First-principles data

[r2SCAN meta-GGA] Ag₂BaSnZn (Imm2, orthorhombic): C44 = 24.0 GPa, C55 = 29.1 GPa, C66 = 9.2 GPa
[r2SCAN meta-GGA] Mg₄N₈Ta₃Zn (R-3m, rhombohedral): compression modulus = 214 GPa
[r2SCAN meta-GGA] Ga₆Ir₅ (Immm, orthorhombic): Im ε_inter at ħω = 0.5 eV = 60, Im ε_inter at ħω = 0.75 eV = 32, Im ε_inter at ħω = 1 eV = 16, Im ε_inter at ħω = 1.25 eV = 15, Im ε_inter at ħω = 1.5 eV = 20, Im ε_inter at ħω = 2 eV = 24
[r2SCAN meta-GGA] EuZn11 (I41/amd): mean Bader charge on europium atoms = 1.30 e, mean Bader charge on zinc atoms = -0.12 e
[HSE06 hybrid DFT] GdO₇SbScY (Imma, orthorhombic): calculated smallest direct gap = 4.94 eV, calculated band gap with SOC = 4.77 eV
[r2SCAN meta-GGA] Sc4C2AsS (P-6m2): 400–700 nm absorption cross section per volume of a sphere in water in the small-particle limit = 18 μm²/μm³, 700–1350 nm absorption cross section per volume of a sphere in water in the small-particle limit = 7.4 μm²/μm³
[r²SCAN+U] BCrO₄Pb (Pnma, orthorhombic): magnetic moment = 0.00 μB per atom
[r2SCAN meta-GGA] Mn4GaSiC2 (P-6m2): volume per atom = 10.8 Å3/atom
[r2SCAN meta-GGA] Y2NiPd3Ga4 (P-4m2): mean Bader charge on yttrium atoms = 1.80 e, mean Bader charge on nickel atoms = -0.40 e, mean Bader charge on palladium atoms = -1.16 e, mean Bader charge on gallium atoms = 0.07 e
[r²SCAN+rVV10] Br₄Cl₂In₂Pa (C2/m, monoclinic): electron band mass = 6.40 m0
[r2SCAN meta-GGA] Nb4NiGe (P4/mcc) (remark: metallic, and in good metals electrons carry most of the heat): K/μ = 1.83, longitudinal sound velocity = 6.27 km/s, shear wave velocity = 3.52 km/s, average sound speed v_avg = 3.92 km/s, θ_Debye = 460 K, κ_min = 1.2 W m⁻¹ K⁻¹
[r²SCAN + spin-orbit coupling] Ca4GeSi (R-3m): VB spin splitting = 0.00 meV, coefficient α of the SOC-induced valence-band spin splitting = 0.00 eV Å, CB spin splitting = 0.00 meV, spin-splitting coefficient α for conduction electrons = 0.00 eV Å